We ran TASK on a (100) slab of Au₃Sc [Pmmn] (4.8 Å film) and found that its calculated band gap is 0.0 eV.

We ran DFT-HSE06 on ordered Hg₀.₂Zn₀.₈Se₀.₄Te₀.₆ [R3m] and found that its calculated band gap is 0.6 eV.